DFT results

rev-vdW-DF2 gives solid Ir2(C14H18)(CO)4 (C14H18 has SMILES CC1=C(C)C2=C(C)C(C)=C(C)C2=C1C) (molecular crystal, space group P21/c, 4 formula units per primitive cell) a mean Ir-C bond length of 2.220 Å, a mean bridged Ir-Ir distance of 2.958 Å, a shortest intermolecular O-H contact of 2.39 Å, a shortest intermolecular C-H contact of 2.71 Å, a shortest intermolecular O-C contact of 3.04 Å and a shortest intermolecular Ir-C contact of 4.00 Å. rev-vdW-DF2 predicts that solid Ir(C8H8)(C5H5) (C8H8 has SMILES C1=CC=CC=CC=C1) (molecular crystal, space group P21/c, 4 formula units per primitive cell, hypothetical packing copied from the Co analogue) has a mean Ir-C bond length of 2.200 Å, a shortest intermolecular C-H contact of 2.60 Å, a shortest intermolecular H-H contact of 2.13 Å, a shortest intermolecular C-C contact of 3.50 Å and a shortest intermolecular Ir-C contact of 4.07 Å.